First-principles data

When an O atom (bonded to 4 In; 2.34 Å from the defect) at an O vacancy holding one H (charge -1; as H on metal; the missing O was bonded to 2 In and 1 Zn; nearest metals In at 1.7 Å, In at 2.1 Å, Zn at 2.1 Å, In at 3.4 Å and In at 3.5 Å) in amorphous In-Ga-Zn oxide (In:Ga:Zn = 4:2:3) is calculated with r2SCAN meta-GGA (remark: not checked against measurements; a learned potential made the glass; metals trap two of the electrons, and in HSE06 such forms are almost never as stable as charge +1; without the cell's charged background, about 0.2 eV higher per unit of positive charge; with the core hole its sign may differ), the initial-state oxygen 1s core-electron binding energy minus its mean value in the film without defects is 0.29 eV and the initial-state oxygen 1s core-electron binding energy minus that of the same atom without the defect is -0.15 eV.
We ran r2SCAN meta-GGA on an O atom (bonded to 2 Ga and 1 Zn; 3.45 Å from the defect) at an O vacancy (charge 0; the missing O was bonded to 1 Ga and 2 Zn; nearest metals Ga at 1.4 Å, Zn at 1.6 Å, Zn at 2.2 Å, Ga at 3.1 Å and Ga at 3.5 Å) in amorphous gallium zinc oxide with an atomic Ga:Zn ratio of 1:1 (remark: not checked against measurements; a learned potential made the glass; with the core hole its sign may differ) and found that its initial-state oxygen 1s core-electron binding energy minus its mean value in the film without defects is 0.07 eV and its initial-state oxygen 1s core-electron binding energy minus that of the same atom without the defect is -0.06 eV.
When an O atom (bonded to 2 In and 1 Zn; 3.97 Å from the defect) at interstitial H (charge -1; as H on metal; nearest metals Zn at 1.6 Å, Ga at 2.0 Å, Zn at 2.2 Å, Zn at 2.8 Å and Ga at 2.9 Å) in melt-quenched amorphous InGaZnO4 (quench rate 3 K/ps) is calculated with r2SCAN meta-GGA (remark: not checked against measurements; a learned potential made the glass; usually not the lowest form at this charge; without the cell's charged background, about 0.2 eV higher per unit of positive charge; with the core hole its sign may differ), the initial-state oxygen 1s core-electron binding energy minus its mean value in the film without defects is -0.39 eV and the initial-state oxygen 1s core-electron binding energy minus that of the same atom without the defect is 0.07 eV.
When an O atom (neighbours Ga at 1.87 Å (which has 4 O), Zn at 2.04 Å (4 O), In at 2.18 Å (5 O), Zn at 2.23 Å (5 O)) in amorphous 1:1:4 indium-gallium-zinc oxide (undefected host, quenched structure no. 3) is calculated with r2SCAN meta-GGA (remark: not checked against measurements; a learned potential made the glass), the initial-state oxygen 1s core-electron binding energy minus its mean value in the film without defects is 0.18 eV.